{"compound": "Y5ScIn4", "space_group": "P4/mmm", "method": "DFT (r2SCAN)", "closest Y–In contact distance [Å]": 3.23, "closest Y–Sc contact distance [Å]": 3.35}